{"compound": "orthorhombic Al₂Mo", "space_group": "Cmcm", "method": "r2SCAN meta-GGA", "Mo 4d orbital occupancy per atom": 5.7, "Mo 4d-band center vs. E_F (occupied states) [eV]": -2.12, "Al 3p orbital occupancy per atom": 2.0, "Al 3p-band center vs. E_F (occupied states) [eV]": -3.62}
{"compound": "NiIrCuGa", "space_group": "F-43m", "method": "r2SCAN meta-GGA", "Ga 4s orbital occupancy per atom": 1.2, "Ga 4s-band center vs. E_F (occupied states) [eV]": -7.64, "Ga 4p orbital occupancy per atom": 2.5, "Ga 4p-band center vs. E_F (occupied states) [eV]": -4.33}
{"compound": "ZrPdCuAl", "space_group": "P63mc", "method": "r2SCAN meta-GGA", "Zr 4d orbital occupancy per atom": 3.0, "Zr 4d-band center vs. E_F (occupied states) [eV]": -2.38, "Pd 4d orbital occupancy per atom": 9.2, "Pd 4d-band center vs. E_F (occupied states) [eV]": -4.05, "Cu 3d orbital occupancy per atom": 9.7, "Cu 3d-band center vs. E_F (occupied states) [eV]": -3.52}
{"compound": "orthorhombic Sn₂AlAu₂", "space_group": "Cmc2₁", "method": "r2SCAN meta-GGA", "Au 5d orbital occupancy per atom": 9.6, "Au 5d-band center vs. E_F (occupied states) [eV]": -5.15, "Al 3p orbital occupancy per atom": 2.2, "Al 3p-band center vs. E_F (occupied states) [eV]": -3.54, "Sn 5s orbital occupancy per atom": 1.6, "Sn 5s-band center vs. E_F (occupied states) [eV]": -7.05}
{"compound": "orthorhombic Sr₃B₄H₁₂O₃", "space_group": "Cmc2₁", "method": "r2SCAN meta-GGA", "H 1s orbital occupancy per atom": 1.0, "occupied H 1s band center relative to the valence band maximum [eV]": -3.36, "B 2p orbital occupancy per atom": 2.4, "occupied B 2p band center relative to the valence band maximum [eV]": -2.29, "O 2p orbital occupancy per atom": 5.1, "occupied O 2p band center relative to the valence band maximum [eV]": -2.03}
{"compound": "hexagonal Bi₅MnNd₃", "space_group": "P6₃/mcm", "method": "r2SCAN+rVV10", "Nd 5d orbital occupancy per atom": 2.2, "Mn 3d orbital occupancy per atom": 5.5, "Mn 3d-band center vs. E_F (occupied states) [eV]": -3.48, "Bi 6s orbital occupancy per atom": 1.7, "Bi 6s-band center vs. E_F (occupied states) [eV]": -10.88, "Bi 6p orbital occupancy per atom": 3.5}
{"compound": "tetragonal SnHf₅Sb₂", "space_group": "I4/mcm", "method": "r2SCAN meta-GGA", "Sb 5s orbital occupancy per atom": 1.4, "Sb 5s-band center vs. E_F (occupied states) [eV]": -10.68, "Sb 5p orbital occupancy per atom": 3.5, "Sb 5p-band center vs. E_F (occupied states) [eV]": -4.13}
{"compound": "Ba2IrAu3Sn4", "space_group": "P-4m2", "method": "r2SCAN meta-GGA", "Sn 5s orbital occupancy per atom": 1.6, "Sn 5s-band center vs. E_F (occupied states) [eV]": -7.48, "Sn 5p orbital occupancy per atom": 3.0, "Sn 5p-band center vs. E_F (occupied states) [eV]": -3.06}
{"compound": "tetragonal Cu₂Rh₅La₂Sb", "space_group": "P4/mbm", "method": "r2SCAN meta-GGA", "Cu 3d orbital occupancy per atom": 9.6, "Cu 3d-band center vs. E_F (occupied states) [eV]": -3.06, "Sb 5s orbital occupancy per atom": 1.5, "Sb 5s-band center vs. E_F (occupied states) [eV]": -10.02, "Sb 5p orbital occupancy per atom": 3.3, "Sb 5p-band center vs. E_F (occupied states) [eV]": -3.71}
{"compound": "Fe(NH3)2PO4", "space_group": "P21/c", "method": "r2SCAN+U", "N 2p orbital occupancy per atom": 4.4, "occupied N 2p band center relative to the valence band maximum [eV]": -4.93, "H 1s orbital occupancy per atom": 0.4, "occupied H 1s band center relative to the valence band maximum [eV]": -6.38}
{"compound": "triclinic C₁₈H₁₆BrNO₂", "space_group": "P1̄", "method": "r2SCAN+rVV10", "C 2p orbital occupancy per atom": 2.8, "occupied C 2p band center relative to the valence band maximum [eV]": -4.78, "H 1s orbital occupancy per atom": 0.6, "occupied H 1s band center relative to the valence band maximum [eV]": -5.96, "O 2p orbital occupancy per atom": 4.7, "occupied O 2p band center relative to the valence band maximum [eV]": -2.89}
{"compound": "orthorhombic Bi₄SnCa₃", "space_group": "Pmn2₁", "method": "r2SCAN+rVV10", "Sn 5s orbital occupancy per atom": 1.7, "Sn 5s-band center vs. E_F (occupied states) [eV]": -6.74, "Sn 5p orbital occupancy per atom": 2.8, "Bi 6s orbital occupancy per atom": 1.9, "Bi 6s-band center vs. E_F (occupied states) [eV]": -10.70, "Bi 6p orbital occupancy per atom": 3.9}
{"compound": "tetragonal SnNi₄La₂Ge₃", "space_group": "P4̄m2", "method": "r2SCAN meta-GGA", "La 5d orbital occupancy per atom": 2.3, "La 5d-band center vs. E_F (occupied states) [eV]": -2.73, "La 4f orbital occupancy per atom": 0.2, "La 4f-band center vs. E_F (occupied states) [eV]": -1.82, "Ni 3d orbital occupancy per atom": 8.9, "Ni 3d-band center vs. E_F (occupied states) [eV]": -1.90}
{"compound": "monoclinic IrSnTe", "space_group": "P2₁/c", "method": "r2SCAN meta-GGA", "Sn 5s orbital occupancy per atom": 1.5, "occupied Sn 5s band center relative to the valence band maximum [eV]": -7.29, "Sn 5p orbital occupancy per atom": 2.5, "occupied Sn 5p band center relative to the valence band maximum [eV]": -3.24, "Ir 5d orbital occupancy per atom": 8.1, "occupied Ir 5d band center relative to the valence band maximum [eV]": -2.77}
{"compound": "Ce2FeO2S2", "space_group": "C2/m", "method": "r2SCAN meta-GGA", "O 2p orbital occupancy per atom": 4.8, "occupied O 2p band center relative to the valence band maximum [eV]": -5.20, "S 3p orbital occupancy per atom": 4.8, "occupied S 3p band center relative to the valence band maximum [eV]": -3.56}
{"compound": "K2Cu3Zn(PO4)3F", "space_group": "P21/m", "method": "r2SCAN+U", "K 3p orbital occupancy per atom": 6.0, "occupied K 3p band center relative to the valence band maximum [eV]": -11.04, "Cu 3d orbital occupancy per atom": 9.2, "occupied Cu 3d band center relative to the valence band maximum [eV]": -3.17, "Zn 3d orbital occupancy per atom": 9.9, "occupied Zn 3d band center relative to the valence band maximum [eV]": -3.91}